Calculated properties

compound; symmetry; method; bulk modulus [GPa]; measured
LaYPd2; No. 38; SevenNet-0 (machine-learned potential); 71; -
In3Ga2As4P; R3m; PBEsol; 62; -
Zr2AuZn; No. 123; PET-OMat-S (machine-learned potential); 112; -
La2PtNiB2N2; No. 115; HSE06; 170; -
Zr5Li; P4/mmm; HSE06; 58; -
LaRh2Si2N; I4/mmm; SevenNet-l3i5 (machine-learned potential); 170; -
GaB3Sb2As2; No. 8; PET-OMAD-S (machine-learned potential); 95; -
BaGa3Si; No. 107; PBEsol; 60; -
trimanganese silicide; No. 221; PBEsol; 235; -
Hf3ZrBi2P2; P3m1; PBEsol; 121; -
hcp K; P63/mmc; PBEsol; 4; K (Im-3m): bulk modulus 3.1 GPa (isothermal, static compression)
Cs4Li4Te3S; I4mm; PBEsol; 16; -
Cs2LiIrCl6; No. 164; PBEsol; 13; -
SrZrV2O8; P-3m1; PBEsol; 74; -
LaYOs4; F-43m; PBEsol; 212; -
MgScCoNi3; No. 160; PBEsol; 149; -
HfTi4MoN6; No. 123; PET-OMAD-S (machine-learned potential); 262; -
ZrV4W; No. 216; PBEsol; 198; -
CsBaGaCl6; No. 149; PBEsol; 13; -
Ag8SF6; No. 148; PBEsol; 75; -
Ca4SOF4; No. 12; PBEsol; 79; -
TaNb2S6H3; No. 8; rVV10; 59; -
barium aluminum tantalate; No. 225; MACE-MPA-0+D3(BJ) (machine-learned potential); 170; -
Cd3STeSe; Cm; PBEsol; 50; -